Relaxed structures from a DFT study of a free-standing (111) film of 4 cation layers cut from brookite (Pbca) TiO2; indexed on a 9.2 × 5.4 × 5.1 Å cell, with 7 H2O taken up on each face per 74 Å² cell

They can include metastable forms, forms that only their symmetry keeps from distorting, and reference structures, such as a clean host or a free molecule. Many lattices were held, and may come from another functional. Learned potentials proposed many of the starting structures, and made any amorphous part.

A film (28 H, 78 O and 32 Ti atoms), relaxed in r2SCAN+rVV10:
138
Lattice="7.4735 0 0 -3.5117 9.8966 0 0 0 32.3" pbc="T T F"
O -0.983 5.458 6.986
H -1.942 5.562 7.071
H -0.783 4.55 7.26
O 3.617 6.294 7.493
H 2.699 6.001 7.595
H 0.676 2.566 7.686
H 5.696 1.434 7.791
H 3.542 7.969 7.98
H 0.058 6.121 8.053
O 0.419 3.308 8.242
H 4.015 6.12 8.372
H 3.32 9.585 8.418
O 6.255 1.187 8.536
O 0.841 6.413 8.608
H 0.766 7.382 8.711
O 3.67 8.68 8.653
O 4.973 3.535 9.005
H 1.672 3.855 9.033
H 1.554 9.699 9.231
O 0.781 9.184 9.534
H -1.987 9.604 9.481
H 3.451 0.762 9.556
Ti -0.854 2.806 9.621
O 2.264 4.289 9.732
O 2.924 1.571 9.792
O 4.9 6.629 9.818
Ti 3.841 3.202 10.347
O -0.504 4.604 10.449
O -2.056 9.398 10.42
Ti 1.192 5.619 10.67
O 2.344 7.08 10.725
Ti 4.004 8.055 10.669
O 0.335 1.908 10.841
O 5.337 2.19 11.072
O -0.114 7.009 11.136
Ti -1.728 5.879 11.219
Ti 0.989 8.531 11.319
O 2.755 9.472 11.386
Ti 1.974 1.106 11.578
O 4.276 4.646 11.616
O 2.772 2.665 12.083
Ti 6.507 1.272 12.184
O 4.792 7.413 12.173
O -0.07 9.837 12.169
O 1.429 4.996 12.402
O 0.806 0.622 12.987
Ti 3.212 4.233 13.179
O -1.208 5.658 13.235
O 1.403 8.059 13.234
O -0.577 2.933 13.293
O 5.434 0.926 13.76
Ti 0.198 4.507 13.842
O 3.417 5.978 13.998
Ti -2.276 6.995 14.071
Ti 0.488 9.594 14.125
O 4.34 3.349 14.326
O -1.153 8.467 14.269
O 1.867 3.628 14.504
O 3.848 8.395 14.585
Ti 2.207 7.277 14.705
O 2.79 0.994 14.849
Ti -2.496 9.843 14.793
Ti 5.987 2.424 15.005
O 0.78 6.045 15.102
O -0.69 4.037 15.53
O -0.065 1.305 15.613
O 1.293 8.816 15.609
Ti 2.989 2.714 15.675
O -2.076 6.347 15.871
O 4.773 2.027 16.43
Ti -0.292 5.66 16.625
O 2.762 7.069 16.687
O -2.108 9.455 16.692
O 3.387 4.337 16.77
O 1.917 2.329 17.199
Ti 4.183 5.95 17.296
O -0.093 7.38 17.452
Ti 1.682 8.428 17.508
Ti 0.491 1.096 17.597
O 2.811 9.876 17.716
O 0.829 4.745 17.797
O -1.644 5.025 17.974
O 0.339 9.803 18.032
Ti 4.973 1.379 18.229
Ti -1.302 8.676 18.175
O -0.721 2.396 18.303
Ti 2.498 3.867 18.458
O 4.736 7.448 18.541
O 3.273 5.44 19.007
O 1.294 0.315 19.067
O 3.904 2.716 19.065
Ti -0.516 4.14 19.121
O 1.891 7.751 19.313
O 1.267 3.377 19.899
O 5.378 0.96 20.128
Ti 3.663 7.102 20.116
O -0.745 8.434 20.132
O -0.076 5.709 20.217
O 5.895 3.728 20.685
Ti 0.723 7.268 20.722
O 3.903 8.798 20.914
Ti -1.804 9.74 20.982
Ti 4.425 2.494 21.082
O 2.811 1.364 21.165
O 4.833 6.183 21.228
O 2.362 6.466 21.459
Ti 6.167 0.319 21.631
O 0.353 1.293 21.577
Ti 1.505 2.755 21.631
O 3.2 3.769 21.85
O 1.241 8.872 21.881
Ti -1.145 5.172 21.953
O 5.27 1.745 22.483
O -0.227 6.803 22.508
O 0.432 4.085 22.568
Ti 3.55 5.567 22.678
H -0.754 7.612 22.744
H 1.173 8.666 22.82
O -1.597 9.084 22.767
H -2.369 8.569 23.069
H 1.025 4.519 23.266
O 5.197 4.838 23.295
H 1.93 0.992 23.591
O 2.99 9.592 23.648
O 1.856 1.962 23.694
O 3.915 7.186 23.763
H 6.155 2.255 23.926
H 3.34 8.687 23.883
O 2.278 5.065 24.058
H 2.639 2.253 24.248
H 6.63 0.406 24.321
H 4.474 6.94 24.508
H 2.021 5.808 24.613
H -0.002 2.377 24.704
O 6.553 2.083 24.806
H 3.484 3.823 25.041
H 4.641 2.81 25.229
O 3.682 2.914 25.314

A film (28 H, 78 O and 32 Ti atoms), relaxed in r2SCAN+rVV10:
138
Lattice="7.4735 0 0 -3.5117 9.8966 0 0 0 32.4" pbc="T T F"
O -0.98 5.461 6.985
H -1.938 5.564 7.072
H -0.779 4.553 7.262
O 3.616 6.296 7.493
H 2.698 6.005 7.599
H 0.682 2.568 7.692
H 5.697 1.438 7.793
H 3.544 7.973 7.979
H 0.06 6.125 8.054
O 0.424 3.311 8.247
H 4.017 6.123 8.371
H 3.322 9.588 8.418
O 6.258 1.191 8.537
O 0.842 6.417 8.61
H 0.767 7.387 8.713
O 3.676 8.684 8.651
O 4.977 3.538 9.006
H 1.676 3.858 9.038
H 1.558 9.705 9.236
O 0.785 9.189 9.539
H -1.982 9.608 9.485
H 3.454 0.766 9.559
Ti -0.851 2.809 9.623
O 2.269 4.293 9.735
O 2.927 1.575 9.793
O 4.903 6.632 9.818
Ti 3.846 3.204 10.349
O -2.052 9.402 10.424
O -0.501 4.608 10.451
Ti 1.194 5.623 10.671
O 2.346 7.085 10.726
Ti 4.006 8.059 10.669
O 0.338 1.911 10.843
O 5.341 2.194 11.075
O -0.111 7.014 11.139
Ti -1.725 5.884 11.219
Ti 0.993 8.536 11.324
O 2.759 9.476 11.39
Ti 1.977 1.109 11.582
O 4.279 4.65 11.618
O 2.776 2.67 12.086
Ti 6.512 1.275 12.188
O 4.795 7.416 12.173
O -0.065 9.842 12.173
O 1.433 5.001 12.403
O 0.81 0.628 12.99
Ti 3.214 4.239 13.18
O -1.205 5.662 13.238
O 1.407 8.064 13.239
O -0.573 2.938 13.295
O 5.438 0.93 13.764
Ti 0.202 4.509 13.844
O 3.42 5.982 14.001
Ti -2.273 6.997 14.071
Ti 0.493 9.599 14.131
O 4.344 3.354 14.327
O -1.149 8.471 14.268
O 1.871 3.633 14.504
O 3.851 8.399 14.585
Ti 2.21 7.283 14.71
Ti -2.489 9.842 14.798
O 2.794 0.999 14.852
Ti 5.986 2.43 15.009
O 0.784 6.051 15.103
O -0.687 4.042 15.532
O -0.063 1.307 15.616
O 1.298 8.821 15.618
Ti 2.995 2.72 15.676
O -2.074 6.358 15.872
O 4.775 2.033 16.434
Ti -0.289 5.668 16.625
O 2.765 7.077 16.694
O -2.104 9.452 16.69
O 3.389 4.346 16.769
O 1.916 2.34 17.197
Ti 4.186 5.957 17.296
O -0.088 7.385 17.459
Ti 1.683 8.433 17.518
Ti 0.485 1.107 17.583
O 2.816 9.877 17.728
O 0.829 4.759 17.796
O -1.645 5.033 17.97
O 0.344 9.805 18.037
Ti 4.976 1.386 18.243
Ti -1.3 8.678 18.182
O -0.718 2.404 18.299
Ti 2.496 3.869 18.456
O 4.738 7.454 18.557
O 1.307 0.325 19.049
O 3.279 5.445 19.009
O 3.894 2.714 19.072
Ti -0.522 4.156 19.124
O 1.89 7.747 19.338
O 1.264 3.419 19.889
O 5.372 0.965 20.129
Ti 3.659 7.076 20.124
O -0.111 5.724 20.24
O -0.743 8.448 20.151
O 5.882 3.698 20.67
Ti 0.712 7.299 20.748
O 3.917 8.773 20.966
Ti -1.84 9.794 20.959
Ti 4.405 2.467 21.096
O 2.8 1.393 21.165
O 4.842 6.157 21.241
O 0.327 1.316 21.473
O 2.368 6.448 21.475
Ti 6.187 0.301 21.623
Ti 1.479 2.829 21.639
O 3.205 3.764 21.859
Ti -1.022 5.045 21.98
O 1.261 8.843 21.958
H 0.44 9.169 22.39
O 5.235 1.659 22.516
O -0.209 6.756 22.537
O 0.435 4.043 22.563
Ti 3.666 5.597 22.626
O -1.38 9.325 22.753
H -1.696 8.459 23.056
O 5.243 4.769 23.294
H 0.394 6.808 23.287
H 1.764 0.928 23.553
O 3.322 9.643 23.635
O 1.669 1.9 23.731
H 1.566 4.579 23.739
O 3.935 7.15 23.743
H 3.511 8.648 23.691
H 6.069 2.252 23.87
H 0.781 2.016 24.146
O 2.342 5.006 24.177
H 2.655 9.846 24.299
H -0.915 3.477 24.602
O 6.514 2.518 24.71
H 2.809 4.289 24.72
H 4.141 6.917 24.655
H 3.054 2.398 24.863
H 4.476 2.922 25.207
O 3.536 3.042 25.415

A film (28 H, 78 O and 32 Ti atoms), relaxed in r2SCAN+rVV10:
138
Lattice="7.4735 0 0 -3.5117 9.8966 0 0 0 32.5" pbc="T T F"
O -0.834 5.337 6.984
H -1.774 5.456 7.192
H -0.354 5.981 7.536
H 6.024 1.461 7.748
H -0.106 4.088 7.681
O 3.659 5.86 7.696
H 3.616 4.901 7.802
H 4.01 8.43 8.101
O 0.36 3.372 8.224
H 1.92 6.363 8.258
H 4.105 6.126 8.535
O 6.238 1.228 8.657
H 1.135 3.799 8.662
O 1.033 6.479 8.674
H 3.152 9.628 8.708
O 3.343 8.633 8.765
H 0.938 7.452 8.852
H 2.307 1.572 9.116
O 4.932 3.608 9.107
H 0.89 9.819 9.35
O 0.572 8.954 9.653
Ti -0.965 2.781 9.776
O 2.267 4.337 9.84
O 2.91 1.624 9.865
O 4.941 6.722 9.886
H -1.25 9.107 10.012
Ti 3.724 3.334 10.422
O -2.07 9.433 10.445
O -0.504 4.615 10.542
Ti 1.221 5.552 10.762
Ti 3.987 8.079 10.778
O 0.334 1.931 10.925
O 2.374 7.064 10.928
O 5.334 2.223 11.162
O -0.099 6.988 11.237
Ti -1.703 5.913 11.306
Ti 1.031 8.483 11.446
O 2.747 9.503 11.437
Ti 1.99 1.08 11.655
O 4.293 4.682 11.731
O 2.813 2.657 12.162
Ti 6.519 1.305 12.279
O 4.802 7.415 12.272
O -0.065 9.83 12.253
O 1.438 4.962 12.512
O 0.813 0.633 13.063
Ti 3.222 4.227 13.275
O -1.193 5.666 13.33
O -0.576 2.936 13.391
O 1.398 8.057 13.356
O 5.439 0.928 13.847
Ti 0.207 4.511 13.944
O 3.419 5.977 14.104
Ti -2.275 6.994 14.156
Ti 0.494 9.6 14.223
O 4.348 3.349 14.429
O -1.151 8.472 14.362
O 1.874 3.622 14.604
O 3.849 8.4 14.674
Ti 2.218 7.275 14.823
O 2.793 0.997 14.943
Ti -2.487 9.84 14.884
Ti 5.985 2.426 15.106
O 0.787 6.043 15.202
O -0.687 4.036 15.631
O -0.062 1.303 15.706
O 1.297 8.826 15.717
Ti 2.995 2.714 15.774
O -2.074 6.354 15.966
O 4.777 2.025 16.53
Ti -0.293 5.665 16.721
O 2.764 7.076 16.79
O -2.105 9.45 16.779
O 3.39 4.343 16.865
O 1.916 2.337 17.294
Ti 4.191 5.953 17.39
O -0.09 7.382 17.553
Ti 1.679 8.437 17.611
Ti 0.485 1.104 17.674
O 2.816 9.876 17.822
O 0.828 4.757 17.892
O -1.646 5.03 18.066
O 0.343 9.804 18.134
Ti 4.977 1.386 18.34
Ti -1.302 8.675 18.273
O -0.717 2.402 18.392
Ti 2.496 3.868 18.551
O 4.738 7.451 18.65
O 1.305 0.322 19.141
O 3.278 5.443 19.104
O 3.895 2.713 19.166
Ti -0.52 4.153 19.22
O 1.89 7.746 19.433
O 1.265 3.417 19.984
O 5.374 0.964 20.224
Ti 3.657 7.073 20.217
O -0.744 8.446 20.243
O -0.111 5.722 20.334
O 5.883 3.696 20.765
Ti 0.712 7.299 20.841
Ti -1.84 9.792 21.049
O 3.918 8.772 21.059
Ti 4.406 2.465 21.19
O 2.801 1.391 21.258
O 4.842 6.155 21.334
O 0.328 1.314 21.568
O 2.369 6.447 21.571
Ti 6.188 0.299 21.718
Ti 1.481 2.827 21.733
O 3.206 3.763 21.954
Ti -1.022 5.045 22.074
O 1.261 8.842 22.052
H 0.44 9.168 22.484
O 5.235 1.657 22.611
O -0.207 6.754 22.632
O 0.435 4.042 22.655
Ti 3.667 5.597 22.72
O -1.378 9.322 22.843
H -1.695 8.456 23.145
O 5.244 4.77 23.388
H 0.397 6.805 23.38
H 1.767 0.927 23.643
O 3.323 9.641 23.731
O 1.672 1.899 23.822
H 1.566 4.578 23.831
O 3.938 7.148 23.839
H 3.513 8.646 23.787
H 6.072 2.252 23.961
H 0.785 2.014 24.237
O 2.34 5.006 24.271
H 2.657 9.844 24.395
H -0.91 3.476 24.694
H 4.157 6.916 24.748
O 6.52 2.516 24.8
H 2.805 4.292 24.816
H 3.055 2.399 24.963
H 4.475 2.925 25.307
O 3.535 3.043 25.516

A film (28 H, 78 O and 32 Ti atoms), relaxed in r2SCAN+rVV10:
138
Lattice="7.4735 0 0 -3.5117 9.8966 0 0 0 31.6" pbc="T T F"
O 1.775 1.387 6.976
H 1.049 0.761 7.071
O 4.07 5.694 7.272
H 5.789 1.371 7.402
H 0.821 2.823 7.352
H 3.115 5.793 7.374
H 4.272 4.775 7.546
H 2.216 1.367 7.849
H 0.447 5.325 7.833
O 0.431 3.522 7.933
O 6.434 1.257 8.11
O 0.798 6.155 8.231
H 0.127 6.847 8.161
H 3.227 9.596 8.274
H 2.267 8.411 8.394
O 3.226 8.596 8.374
H 4.638 6.331 8.542
O 4.977 3.52 8.62
H 1.663 3.882 8.77
H 4.021 0.052 9.039
Ti -0.855 2.826 9.184
O 0.58 8.987 9.189
O 2.305 4.309 9.437
O 4.991 6.712 9.422
O 2.965 1.601 9.473
H -1.333 9.033 9.474
O -2.122 9.409 9.914
Ti 3.827 3.114 10.008
O -0.524 4.606 10.182
Ti 1.216 5.612 10.384
O 2.36 7.062 10.387
Ti 3.956 8.144 10.356
O 0.355 1.924 10.464
O 5.381 2.219 10.717
O -0.096 6.976 10.825
Ti -1.705 5.817 10.963
Ti 0.983 8.515 10.985
O 2.759 9.479 11.036
Ti 2.018 1.138 11.071
O 4.282 4.669 11.281
Ti 6.558 1.334 11.832
O 2.801 2.654 11.753
O 4.788 7.402 11.807
O -0.078 9.815 11.775
O 1.449 4.989 12.094
O 0.818 0.624 12.601
Ti 3.229 4.243 12.831
O -0.562 2.938 12.948
O -1.206 5.659 12.889
O 1.402 8.056 12.899
O 5.437 0.936 13.392
Ti 0.222 4.5 13.542
O 3.416 5.983 13.668
Ti -2.295 7.027 13.715
Ti 0.51 9.59 13.778
O -1.154 8.478 13.9
O 4.352 3.355 13.983
O 1.873 3.625 14.165
O 3.85 8.405 14.223
Ti 2.213 7.3 14.382
Ti -2.484 9.884 14.362
O 2.791 0.998 14.49
Ti 5.977 2.414 14.654
O 0.777 6.049 14.759
O -0.059 1.304 15.247
O -0.692 4.036 15.187
Ti 3.002 2.701 15.323
O 1.29 8.828 15.264
O -2.073 6.367 15.52
O 4.774 2.018 16.079
Ti -0.301 5.684 16.275
O -2.102 9.453 16.335
O 3.392 4.348 16.411
O 2.759 7.08 16.352
O 1.923 2.335 16.839
Ti 4.197 5.97 16.944
O -0.091 7.386 17.109
Ti 0.487 1.084 17.217
Ti 1.673 8.397 17.238
O 0.827 4.759 17.434
O 2.813 9.876 17.376
O -1.652 5.03 17.615
O 0.343 9.803 17.698
Ti -1.321 8.691 17.821
Ti 4.996 1.357 17.883
O -0.716 2.401 17.931
Ti 2.478 3.884 18.057
O 4.737 7.448 18.207
O 1.299 0.328 18.699
O 3.906 2.725 18.709
O 3.262 5.446 18.651
Ti -0.53 4.142 18.767
O 1.882 7.76 18.998
O 1.25 3.395 19.504
O 5.385 0.982 19.791
O -0.101 5.729 19.846
Ti 3.616 7.049 19.767
O -0.734 8.465 19.823
O 5.891 3.714 20.318
Ti 0.682 7.245 20.528
Ti 4.405 2.566 20.636
O 3.903 8.801 20.564
Ti -1.795 9.765 20.614
O 2.795 1.407 20.773
O 4.792 6.164 20.882
O 2.344 6.458 21.134
Ti 6.217 0.239 21.242
O 0.339 1.322 21.211
Ti 1.483 2.771 21.214
O 3.223 3.777 21.417
Ti -1.128 5.269 21.591
O 1.31 8.87 21.685
O -0.266 6.782 22.126
H 0.522 9.247 22.125
O 5.181 1.67 22.176
O 0.395 4.074 22.162
Ti 3.554 5.557 22.415
O -1.39 9.295 22.41
H -1.322 8.334 22.561
H 1.037 4.501 22.83
O 5.196 4.863 22.979
H 5.535 2.051 23.056
O 3.435 9.685 23.224
H -3.08 9.872 23.205
H 3.435 8.685 23.324
H 2.57 1.53 23.436
O 1.9 2.225 23.368
O 3.739 7.127 23.487
O 2.269 4.86 23.666
H 2.254 3.053 23.767
H 0.484 7.017 23.751
H 5.901 3.606 24.053
H -0.415 2.588 24.223
H 1.879 5.559 24.248
H 4.382 7.013 24.197
O 6.103 2.687 24.325
H 1.654 7.623 24.526
O 0.927 6.998 24.624

A film (28 H, 78 O and 32 Ti atoms), relaxed in r2SCAN+rVV10:
138
Lattice="7.4735 0 0 -3.5117 9.8966 0 0 0 32" pbc="T T F"
H 2.134 0.61 6.977
O 1.748 1.332 7.479
H 0.641 3.131 7.537
O 4.068 5.695 7.68
H 3.118 5.804 7.818
H 0.124 1.21 8.049
H 4.272 4.776 7.955
H 2.246 1.379 8.332
O 0.38 3.665 8.297
H 0.434 5.366 8.286
O 6.723 1.3 8.5
H 0.148 6.904 8.634
O 0.811 6.201 8.668
H 3.225 9.59 8.7
H 2.229 8.436 8.83
O 3.193 8.595 8.802
O 4.96 3.505 9.013
H 4.652 6.337 8.952
H 1.693 3.908 9.151
H 4.022 0.056 9.463
Ti -0.873 2.815 9.559
O 0.571 8.989 9.602
O 2.311 4.309 9.84
O 4.999 6.721 9.831
O 2.94 1.604 9.874
H -1.342 9.046 9.905
O -2.131 9.419 10.345
Ti 3.833 3.101 10.415
O -0.519 4.606 10.579
Ti 1.217 5.612 10.796
O 2.365 7.057 10.819
Ti 3.95 8.141 10.774
O 0.383 1.983 10.936
O 5.397 2.175 11.06
O -0.093 6.974 11.243
Ti -1.699 5.809 11.365
Ti 0.983 8.517 11.411
Ti 1.999 1.148 11.489
O 2.761 9.48 11.453
O 4.292 4.656 11.685
Ti 6.576 1.339 12.246
O 2.838 2.643 12.168
O 4.79 7.395 12.218
O -0.076 9.81 12.194
O 1.45 4.973 12.503
O 0.814 0.619 13.02
Ti 3.232 4.234 13.24
O -1.204 5.654 13.297
O 1.401 8.052 13.313
O -0.583 2.941 13.36
O 5.431 0.94 13.8
Ti 0.221 4.498 13.954
O 3.413 5.98 14.075
Ti -2.297 7.022 14.119
Ti 0.509 9.593 14.188
O -1.156 8.473 14.315
O 4.349 3.358 14.406
O 1.869 3.614 14.571
O 3.848 8.399 14.635
Ti 2.213 7.295 14.796
Ti -2.484 9.873 14.785
O 2.789 0.993 14.905
Ti 5.972 2.41 15.069
O 0.776 6.044 15.169
O -0.69 4.032 15.601
O -0.064 1.299 15.66
Ti 2.997 2.699 15.736
O 1.291 8.826 15.675
O -2.078 6.359 15.929
O 4.769 2.014 16.494
Ti -0.306 5.677 16.685
O -2.107 9.449 16.748
O 3.386 4.345 16.824
O 2.756 7.076 16.763
O 1.917 2.332 17.252
Ti 4.195 5.966 17.354
O -0.096 7.383 17.518
Ti 0.483 1.082 17.63
Ti 1.667 8.394 17.645
O 0.823 4.757 17.847
O 2.808 9.872 17.79
O -1.656 5.025 18.026
O 0.339 9.798 18.11
Ti -1.324 8.685 18.237
Ti 4.992 1.352 18.297
O -0.72 2.398 18.344
Ti 2.474 3.881 18.47
O 4.733 7.444 18.618
O 1.295 0.325 19.112
O 3.9 2.721 19.122
O 3.259 5.442 19.063
Ti -0.533 4.139 19.179
O 1.876 7.755 19.408
O 1.245 3.392 19.917
O 5.38 0.978 20.206
Ti 3.61 7.045 20.177
O -0.74 8.462 20.234
O -0.107 5.726 20.257
O 5.885 3.711 20.729
Ti 0.678 7.242 20.938
Ti 4.4 2.563 21.048
O 3.896 8.799 20.975
Ti -1.802 9.762 21.027
O 2.789 1.404 21.188
O 4.786 6.162 21.293
O 2.338 6.455 21.545
O 0.334 1.318 21.623
Ti 1.478 2.768 21.627
Ti 6.211 0.235 21.657
O 3.218 3.774 21.828
Ti -1.134 5.266 22.002
O 1.303 8.866 22.098
O -0.272 6.778 22.536
H 0.513 9.241 22.535
O 5.175 1.667 22.59
O 0.387 4.07 22.574
Ti 3.548 5.554 22.827
O -1.396 9.288 22.82
H -1.328 8.326 22.97
H 1.028 4.498 23.241
O 5.19 4.86 23.39
H 5.523 2.048 23.472
O 3.43 9.683 23.638
H -3.085 9.872 23.62
H 3.433 8.683 23.738
H 2.579 1.543 23.848
O 1.9 2.229 23.779
O 3.735 7.126 23.897
O 2.263 4.86 24.078
H 0.475 7.013 24.149
H 2.245 3.062 24.177
H 5.881 3.607 24.471
H 4.376 7.01 24.609
H -0.438 2.589 24.66
O 6.079 2.688 24.75
H 1.871 5.562 24.656
H 1.639 7.627 24.928
O 0.917 6.996 25.023

A film (28 H, 78 O and 32 Ti atoms), relaxed in r2SCAN+rVV10:
138
Lattice="7.4735 0 0 -3.5117 9.8966 0 0 0 32.5" pbc="T T F"
H 2.141 0.621 7
O 1.754 1.339 7.508
H 0.649 3.126 7.577
O 4.074 5.689 7.714
H 3.124 5.799 7.851
H 4.277 4.771 7.99
H 0.126 1.209 8.082
O 0.386 3.66 8.337
H 0.44 5.359 8.323
H 2.253 1.381 8.36
O 6.728 1.296 8.536
O 0.816 6.195 8.703
H 0.15 6.896 8.67
H 3.23 9.587 8.738
O 3.197 8.592 8.84
H 2.232 8.435 8.87
H 4.658 6.333 8.989
O 4.966 3.501 9.052
H 1.698 3.903 9.19
H 4.025 0.055 9.506
Ti -0.868 2.81 9.598
O 0.578 8.988 9.645
O 2.944 1.6 9.912
O 2.316 4.305 9.877
O 5.003 6.716 9.868
H -1.336 9.041 9.945
O -2.127 9.415 10.382
Ti 3.838 3.096 10.453
O -0.513 4.601 10.619
Ti 1.221 5.607 10.833
Ti 3.954 8.136 10.811
O 2.369 7.053 10.857
O 0.388 1.978 10.975
O 5.403 2.17 11.098
O -0.088 6.969 11.28
Ti -1.694 5.804 11.404
Ti 2.003 1.144 11.527
Ti 0.988 8.512 11.451
O 2.767 9.475 11.494
O 4.298 4.651 11.723
O 2.844 2.639 12.206
O -0.072 9.805 12.234
Ti 6.581 1.335 12.286
O 4.795 7.39 12.255
O 1.456 4.969 12.54
O 0.818 0.617 13.06
Ti 3.236 4.23 13.277
O -1.199 5.651 13.335
O -0.58 2.939 13.399
O 1.406 8.049 13.353
O 5.435 0.938 13.84
Ti 0.226 4.494 13.992
O 3.418 5.976 14.113
Ti -2.292 7.018 14.158
Ti 0.512 9.592 14.224
O 4.354 3.357 14.445
O -1.151 8.47 14.355
O 1.874 3.61 14.607
O 3.853 8.396 14.673
Ti 2.218 7.29 14.834
Ti -2.479 9.869 14.828
O 2.795 0.99 14.946
Ti 5.975 2.408 15.11
O 0.781 6.04 15.208
O -0.682 4.028 15.64
O -0.061 1.297 15.699
O 1.296 8.824 15.713
Ti 3.002 2.698 15.777
O -2.072 6.357 15.966
O 4.774 2.016 16.535
Ti -0.301 5.674 16.724
O 2.761 7.076 16.802
O -2.107 9.446 16.788
O 3.383 4.345 16.861
O 1.92 2.333 17.293
Ti 4.199 5.965 17.392
O -0.093 7.382 17.555
Ti 0.483 1.083 17.668
Ti 1.669 8.401 17.674
O 2.81 9.873 17.829
O 0.827 4.763 17.894
O -1.653 5.016 18.056
O 0.341 9.799 18.146
Ti 4.993 1.355 18.343
Ti -1.322 8.677 18.277
O -0.717 2.396 18.389
Ti 2.475 3.879 18.509
O 4.739 7.435 18.662
O 1.295 0.324 19.149
O 3.28 5.434 19.102
O 3.899 2.722 19.166
Ti -0.535 4.143 19.225
O 1.882 7.756 19.442
O 1.245 3.404 19.961
O 5.378 0.981 20.246
Ti 3.593 7.038 20.215
O -0.144 5.734 20.295
O -0.739 8.464 20.267
O 5.876 3.721 20.778
Ti 0.697 7.228 20.975
O 3.895 8.794 21.008
Ti 4.394 2.568 21.097
Ti -1.8 9.757 21.05
O 2.788 1.403 21.221
O 4.771 6.203 21.403
O 2.312 6.393 21.526
O 0.33 1.32 21.644
Ti 6.219 0.236 21.69
Ti 1.478 2.766 21.668
O 3.213 3.771 21.882
Ti -1.139 5.275 22.048
O 1.316 8.853 22.12
O 5.17 1.656 22.633
O 0.383 4.067 22.624
O -0.245 6.772 22.589
H 0.525 9.227 22.557
Ti 3.567 5.562 22.903
O -1.388 9.282 22.857
H -1.324 8.319 22.996
H 1.002 4.468 23.312
O 5.207 4.87 23.449
H 5.516 2.038 23.512
H -3.042 9.836 23.631
O 3.467 9.679 23.662
H 2.549 1.473 23.829
O 1.884 2.175 23.797
H 3.433 8.685 23.764
O 3.445 7.076 23.964
H 0.446 6.992 24.141
H 2.261 3.01 24.178
O 2.314 4.711 24.165
H 2.573 7.164 24.418
H 5.897 3.599 24.511
H -0.424 2.571 24.65
O 6.1 2.681 24.787
H 2.051 5.245 24.924
O 0.946 7.035 24.993
H 0.559 7.754 25.5
